HSE06-D3(BJ)//r²SCAN+rVV10 gives the etch step (*O)3SiF + HCl(g) → (*O)2SiClF + *OH (HCl breaking the Si-O back bond) on α-cristobalite SiO2(101) with 4.9 NH2 per nm² (1.63 nm² cell) (remark: r2SCAN+rVV10 missed its lab check on barriers; a proton is already shared or passed in the adsorbed state; the surface is metastable, as it has a lower form) an activation energy from the adsorbed state of 1.81 eV.